At the one-shot HSE06 on r2SCAN+rVV10 orbitals and geometries level, an unsupported (001) nanosheet comprising 6 cationic layers of m-ZrO$_2$ (P21/c) (after adsorption of 3 H$_2$O per 27 Å² on each of the two surfaces) (remark: this method missed its lab check; some molecules are loosely bound and turn easily; sensitive to the arrangement of H; the k-mesh can miss a band edge) shows an ionisation energy (from the bulk band edge, face with the higher vacuum level) of 7.83 eV and an ionisation energy (from the bulk band edge, face with the lower vacuum level) of 6.86 eV.